DFT results

With DFT-LDA, we obtain for a (110) film of PdCuZnAl (about 11 Å thick, with Sn for the outermost Al) a work function of 4.6 eV.
Calculations on tellurium at the phosphorus position (Te_P) (next to 1 Al and 3 In) in InAl3P2As2 (space group #160) (1 out of 8) with hybrid DFT (HSE06) yield a computed max. energy gap near EF of 1.608 eV and a computed highest occupied to lowest unoccupied eigenvalue gap of 0.000 eV.
With SG4, we obtain for a sheet of Si2Se an IP of 4.6 eV.
Calculations on indium at the molybdenum position (In_Mo) (site 2 of 2) in Mo2Si5C7 (space group #160) (x_In = 12.5%) with DFT (r2SCAN) yield an a of 3.106 Å, a cell length c of 55.93 Å, a mean dopant–neighbour distance over the 4 closest atoms of 2.199 Å and a relative change in volume per atom of 0.944 %.
Calculations on a (110) film of MgAgBi (roughly 12 angstroms thick) with DFT (r2SCAN) yield a work function of 4.1 eV.
With hybrid DFT (HSE06), we obtain for Au6CuSn12(10-11) (space group #148) (7.7 Å thick) an electronic density of states near the Fermi level (within about 0.2 eV) of 0.325 states/eV per atom.
In experiments on undoped InN (zincblende, F-43m), the band gap is 0.61 eV (direct). With PBEsol0, we obtain for Ga substituting for In in InN (space group F-43m) (1 in 16) a computed max. energy gap near EF of 1.172 eV and a computed highest occupied to lowest unoccupied eigenvalue gap of 1.172 eV.
Calculations on CaAg2In(10-10) (space group #194) (4.1 Å thick) with DFT (r2SCAN) (remark: doubtful) yield a work function of 3.2 eV.
Calculations on SrCuAs(11-20) (space group #187) (10.4 Å thick) with DFT-LDA yield a work function of 3.6 eV.
With DFT (PBEsol), we obtain for tungsten at the platinum position (W_Pt) in VPt3 (space group #221) (1 out of 24) a substitutional energy of 0.4 eV.
With hybrid DFT (HSE06), we obtain for germanium at the aluminum position (Ge_Al) in YAlC (space group #63) (1 out of 12) an electronic density of states near the Fermi level (within about 0.4 eV) of 0.150 states/eV per atom.
Calculations on V2Rh3(010) (space group #71) (3.6 Å thick) with HISS (remark: doubtful: it includes the strain energy of another functional's geometry) yield a specific surface energy of 2.2 J/m².
With DFT (r2SCAN), we obtain for silver at the copper position (Ag_Cu) in Cu2HgSiS2Te2 (space group #5) (1 out of 8) an a of 12.39 Å, a lattice parameter b of 5.847 Å, a cell length c of 5.823 Å, a mean dopant–neighbour distance over the 4 closest atoms of 2.647 Å and a relative change in volume per atom of 1.556 %.
With GAM, we obtain for cobalt at the copper position (Co_Cu) in ScCu4Sn (space group #216) (1 out of 16) an electronic density of states near the Fermi level (within about 0.4 eV) of 0.454 states/eV per atom.
With DFT (r2SCAN), we obtain for neutral antisite cobalt on the vanadium sublattice (Co_V) (next to 10 Co and 2 V) in V3Co13 (space group #38) (32 atoms per supercell) (remark: doubtful) an electronic density of states near the Fermi level (within about 0.4 eV) of 0.869 states/eV per atom, a degree of spin polarisation around EF of -50.24 %, a total spin magnetic moment of the cell of 38.36 μ_B and a highest spin moment of any atom of 2.029 μ_B.
Calculations on Mg2Hg3S4Se (space group #119) with MS0 yield a computed bandgap of 0.8 eV.
With r²SCAN+SOC, we obtain for a neutral Ir vacancy (site 4 of 4) in W2Ir9Pt (space group P4/mmm) (48-atom cell, from the pure elements) (remark: doubtful: it includes the strain energy of another functional's geometry) an E_form of 2.2 eV.
With vdW-DF-C09, we obtain for hafnium at the tantalum position (Hf_Ta) in 2H-TaSe2 (space group #194) (1 out of 8) (remark: doubtful: the cells may differ in a second way, such as a distortion that only some of them made, so their differences needn't come from the stated change) an electronic density of states near the Fermi level (within about 0.4 eV) of 0.614 states/eV per atom.
With mBEEF, we obtain for MgSc2SnO6(10-10) (space group #164) (8.7 Å thick) (remark: doubtful: it includes the strain energy of another functional's geometry) a specific surface energy of 0.8 J/m².
With DFT (r2SCAN), we obtain for Na2BiSbTe4 (space group #10) a computed max. energy gap near EF of 1.132 eV and a computed highest occupied to lowest unoccupied eigenvalue gap of 1.132 eV.
With DFT (r2SCAN), we obtain for V2CoNi2Si4(100) (space group #107) (7.5 Å thick) (remark: doubtful) a specific surface energy of 1.6 J/m².
Calculations on cadmium at the gallium position (Cd_Ga) (4-fold site) in La2Pd4Ga3Si (space group #21) (1 out of 9) with hybrid DFT (HSE06) yield a substitutional energy of 0.9 eV.
With hybrid DFT (HSE06), we obtain for BaPt4In6(001) (space group #121) (10.0 Å thick) (remark: doubtful) an electronic density of states near the Fermi level (within about 0.2 eV) of 0.599 states/eV per atom.
Calculations on magnesium at the indium position (Mg_In) in Sr2Au4InSn3 (space group #115) (1 out of 4) with DFT (r2SCAN) yield an electronic density of states near the Fermi level (within about 0.4 eV) of 0.371 states/eV per atom.